Calculated properties

trigonal V2N (P-31m, no. 162), Ta dissolved, rich limits set by the pure elements or spontaneous vacancies, ignoring other compounds by RPBE on r²SCAN geometries (remark: the same calculation in r2SCAN missed its lab check) -> activation energy for V-vacancy-mediated diffusion at equilibrium under V-rich conditions, referenced to the most stable site 4.96 eV, equilibrium activation energy for diffusion by the V vacancy mechanism, relative to its most stable site (N-rich limit) 3.69 eV
hexagonal VN (P-6m2, no. 187), Si dissolved, rich limits set by the pure elements or spontaneous vacancies, ignoring other compounds by optB86b-vdW on r²SCAN geometries (remark: the same calculation in r2SCAN missed its lab check; this route is in doubt) -> activation energy for V-vacancy-mediated diffusion at equilibrium under V-rich conditions, referenced to the most stable site 6.76 eV, equilibrium activation energy for diffusion by the N vacancy mechanism, relative to its most stable site (V-rich limit) 4.46 eV, equilibrium activation energy for diffusion by the V vacancy mechanism, relative to its most stable site (N-rich limit) 4.02 eV, activation energy for N-vacancy-mediated diffusion at equilibrium under N-rich conditions, referenced to the most stable site 12.66 eV